gaseous Ni(O)H (name: hydridooxonickel) was studied in ωB97M-V//ωB97X-D3(BJ) (remark: not checked against measurements), where its anion vertical detachment energy equals 2.77 eV. Within CCSD(T)//ωB97X-D3(BJ), gaseous TiCl(OH)3 (name: chlorotrihydroxotitanium) (remark: not checked against measurements; a large triples correction) is found to have an anion vertical detachment energy of 1.87 eV. Within r2SCAN-D4//ωB97X-D3(BJ), gaseous C2F2 (name: difluoroacetylene) (remark: not checked against measurements) is found to have an anion vertical detachment energy of 2.11 eV. Within PBE0-D3(BJ)//ωB97X-D3(BJ), gaseous (SiCl3)2O (name: hexachlorodisiloxane) (remark: not checked against measurements) is found to have an anion vertical detachment energy of 3.12 eV. gaseous Htriaz (name: 1,3-diisopropyltriazene) was studied in ωB97M-V//ωB97X-D3(BJ) (remark: not checked against measurements; more diffuse functions might bind the anion more; the ion is at best metastable), where its anion vertical detachment energy equals 0.06 eV. gaseous NbH3 (name: niobium trihydride) was studied in ωB97M-V//ωB97X-D3(BJ) (remark: not checked against measurements), where its anion vertical detachment energy equals 1.43 eV. Within CCSD(T)//ωB97X-D3(BJ), gaseous FeBr(CO)2 (name: bromodicarbonyliron) (remark: not checked against measurements) is found to have an anion vertical detachment energy of 2.63 eV. Within CCSD(T)//ωB97X-D3(BJ), gaseous TaCl2I (name: dichloroiodotantalum) (remark: not checked against measurements; probably a little low, as the bonds to iodine come out too short) is found to have an anion vertical detachment energy of 1.83 eV. gaseous CF3COF (name: trifluoroacetyl fluoride) was studied in ωB97M-V//ωB97X-D3(BJ) (remark: not checked against measurements), where its anion vertical detachment energy equals 1.85 eV. Within r2SCAN-D4//ωB97X-D3(BJ), gaseous pyridazine (remark: not checked against measurements; more diffuse functions might bind the anion more; the ion is at best metastable) is found to have an anion vertical detachment energy of 0.12 eV. Within ωB97M-V//ωB97X-D3(BJ), gaseous Mn(EtCp)2 (name: bis(ethylcyclopentadienyl)manganese) (remark: not checked against measurements) is found to have an anion vertical detachment energy of 0.53 eV. Within CCSD(T)//ωB97X-D3(BJ), gaseous PdF2 (name: palladium difluoride) (remark: not checked against measurements) is found to have an anion vertical detachment energy of 3.97 eV. Within PBE0-D3(BJ)//ωB97X-D3(BJ), gaseous HNSi (name: iminosilylene) (remark: not checked against measurements; more diffuse functions might bind the anion more; the ion is at best metastable) is found to have an anion vertical detachment energy of 0.37 eV. gaseous SiH2FCl (name: chlorofluorosilane) was studied in ωB97M-V//ωB97X-D3(BJ) (remark: not checked against measurements; the ion is at best metastable), where its anion vertical detachment energy equals 2.19 eV. gaseous CrO2(NH2)2 (name: diamidodioxochromium) was studied in PBE0-D3(BJ)//ωB97X-D3(BJ) (remark: not checked against measurements; the double hybrid and the other functionals disagree), where its anion vertical detachment energy equals 3.03 eV. gaseous MoCpCl(CO)2 (name: dicarbonylchloro(cyclopentadienyl)molybdenum) was studied in r2SCAN-D4//ωB97X-D3(BJ) (remark: not checked against measurements), where its anion vertical detachment energy equals 2.41 eV.